Calculated properties

According to DFT (PBE), ordered Cd₀.₇₅Zn₀.₂₅Se in P3m1 (ε_biax = -1.5% in the (0001) plane) has an average electron effective mass of 0.08 m0.

At the PBE+D3(BJ) level, Mg₂SnHgO₄ in R3m shows a D_calc of 6.071 g/cc, a nearest-neighbor distance averaged over all atoms of 2.166 Å, a unit-cell edge length a of 3.297 Å, a cell parameter along the c axis of 37.64 Å and an average Sn-site bond length (6 nearest neighbors) of 2.138 Å.

According to DFT-LDA, ordered Mg₀.₂₅Hg₀.₇₅Se₀.₅Te₀.₅ in P3m1 (remark: doubtful: it includes the strain energy of another functional's geometry) has an E_f of -0.36 eV/atom.

At the revPBE+D3(BJ) level, a 2D form of ordered InGa₀.₅Al₀.₅Se₃ shows a CBM depth below vacuum of 4.19 eV.